DFT results

monoclinic GaSnF₄ [C2/m, #12] by DFT-r2SCAN -> electron density of states mass 1.2 m_e, effective density of conduction states at 300 K 3.1e+19 per cm³, distance to the next conduction band 0.94 eV, hole mass 3.8 m_e, hole density of states mass 11 m_e, effective density of valence states at 300 K 9.5e+20 per cm³
cubic V₆FeGe [Pm-3, #200] by DFT-r2SCAN -> mean Bader basin volume (V) 11.5 Å³, mean Bader basin volume (Fe) 15.9 Å³, mean Bader basin volume (Ge) 18.1 Å³
monoclinic Cs₃CeSc₂S₆ [C2/m, #12] by r²SCAN+rVV10 -> magnetic moment 0.08 μB per atom
cubic HfNiIrGa [F-43m, #216] by DFT-r2SCAN -> shear modulus 48.2 GPa, Young's modulus 134 GPa, Poisson ratio 0.39, density 13.9 g/cm³, hydrostatic bulk modulus 201 GPa, universal anisotropy index 3.3
orthorhombic PtZn₅ [Cmmm, #65] by DFT-r2SCAN -> formation energy -0.27 eV per atom
monoclinic C₇H₄OBr₂ [P2₁/m, #11] by r²SCAN+rVV10 -> electron mass (at 2° from the normal to the bc plane) 2.7 m_e, electron mass (at 2° from c) 5.2 m_e, electron mass (along b) 5.5 m_e
monoclinic C₂₀H₂₈MnNa₂O₂₆ [C2/m, #12] by r²SCAN+U+rVV10 -> electron density of states mass 6.0 m_e, effective density of conduction states at 300 K 3.7e+20 per cm³, distance to the next conduction band of its spin 0.38 eV, distance to the conduction bottom of the other spin 0.01 eV, hole density of states mass 13 m_e, effective density of valence states at 300 K 1.2e+21 per cm³
rhombohedral HfTi₄Nb₂ [R-3m, #166] by DFT-r2SCAN -> elastic constant (C11) 149 GPa, elastic constant (C12) 113 GPa, elastic constant (C13) 83.3 GPa, elastic constant (C33) 178 GPa, elastic constant (C44) 25.1 GPa, elastic constant (C14) -3.5 GPa